Simulation summary

RPBE run on phosphorus at the Σ7 (321)[-111] symmetric tilt grain boundary in fcc iridium, solute coverage of one atom per 0.83 nm² (remark: the same calculation in r2SCAN missed its lab check) finished: segregation energy from a substitutional site in bulk Ir (negative if bound) (most stable site) = -1.82 eV
r²SCAN run on interfacial S in the Ir(111)/Ta-TaN(0001) coincidence interface (Ta-terminated TaN, WC structure type), on the highest-compression Ir site, 1 solute per 1.02 nm², 16:13 surface-cell ratio, 13.9° in-plane rotation, TaN under 2.7% and 2.7% strain (remark: not checked against measurements; an idealized interface, with no sites tried inside the TaN) finished: segregation energy from a substitutional site in bulk Ir (negative if bound) = -0.42 eV
r²SCAN run on oxygen at the coincidence-lattice interface of iridium (111) with the titanium-terminated (111) face of TiN, 1 solute per 1.02 nm², 16:13 surface unit cell match, twist angle 13.9°, TiN strain 0.8% and 0.8% (remark: not checked against measurements; an idealized interface, with no sites tried inside the TiN) finished: segregation energy from a substitutional site in bulk Ir (negative if bound) (most stable site) = -3.21 eV
GGA-PBEsol run on F at the Ir(111)‖3C-SiC(111) coincidence interface, SiC being Si-terminated, 1 solute per 0.77 nm², 4:3 surface unit cell match, twist angle 30°, SiC strain 1.9% and 1.9% (remark: not checked against measurements; an idealized interface, with no sites tried inside the SiC) finished: segregation energy from a substitutional site in bulk Ir (negative if bound) (most stable site) = -2.39 eV